HoBi2O4I [P4/mmm] by r2SCAN shifted to the HSE06 gap → ordinary refractive index at 589 nm 2.59, index of refraction for c-polarized light (589 nm) 2.48
LaAgGe2S6 [C2/c] by r2SCAN shifted to the HSE06 gap → n(0) 2.48, electronic part of the relative permittivity (εel) 6.15, real refractive index (589 nm) 2.68, static electronic birefringence 0.096, double refraction for 589 nm light 0.108, photon energy hν at the 1 per micron onset of direct absorption 2.69 eV